Calculated properties

Formula & Space group & Case & Method & Remark & Result \\
\hline
TiMnSb & Pnma & - & r²SCAN & doubtful & density of states N(E) averaged over approximately EF ± 0.4 eV 0.473 states/eV per atom; spin polarization ratio near the Fermi energy -47.30 %; largest single-site spin moment (m_max) 3.527 μB \\
A-site-ordered perovskite YFe₄Cu₃O₁₂ & - & - & GGA-PBEsol & - & density of states N(E) averaged over approximately EF ± 0.4 eV 0.634 states/eV per atom; spin polarization ratio near the Fermi energy -33.88 %; largest single-site spin moment (m_max) 1.244 μB \\
HfWN₂ & P6̄, No. 174 & - & LDA & - & density of states N(E) averaged over approximately EF ± 0.4 eV 0.169 states/eV per atom \\
HfTaPd₆ & P6₃/mmc, No. 194 & neutral Pd-on-Hf antisite, simulation box of 32 atoms & r²SCAN & - & density of states N(E) averaged over approximately EF ± 0.4 eV 0.365 states/eV per atom \\
Ag₂AlTe₃ & Cc, No. 9 & Te-site Cl (site 3 of 3), 1/18 substitution & GGA-PBEsol & - & density of states N(E) averaged over approximately EF ± 0.4 eV 0.419 states/eV per atom \\
L12 PtNi3 & Pm-3m & Sb substituting for Pt, 1 in 8 & mBEEF & - & density of states N(E) averaged over approximately EF ± 0.4 eV 0.743 states/eV per atom; spin polarization ratio near the Fermi energy -60.16 %; cell spin magnetic moment 21.81 μB; largest single-site spin moment (m_max) 0.942 μB \\
Ti6IrGe2 & P-62m & - & r²SCAN & - & density of states N(E) averaged over approximately EF ± 0.4 eV 0.968 states/eV per atom \\
Ta₄Nb₃V & P4/mmm, No. 123 & - & r²SCAN & - & density of states N(E) averaged over approximately EF ± 0.4 eV 1.376 states/eV per atom \\
Cs2KCdF6 & C2/m & - & GAM & - & density of states N(E) averaged over approximately EF ± 0.4 eV 0.726 states/eV per atom \\
TaNbMo2C2 & P3m1 & - & rev-vdW-DF2 & - & density of states N(E) averaged over approximately EF ± 0.4 eV 0.388 states/eV per atom \\
Nb₄V₂CN₅ & P3m1, No. 156 & N-site As (site 4 of 5), 1/20 substitution & SG4 & - & density of states N(E) averaged over approximately EF ± 0.4 eV 0.401 states/eV per atom \\
Nb₂TiC₃ & C2/m, No. 12 & neutral Ti-on-Nb antisite (site 2 of 3), simulation box of 36 atoms & HSE06 & - & density of states N(E) averaged over approximately EF ± 0.4 eV 0.267 states/eV per atom \\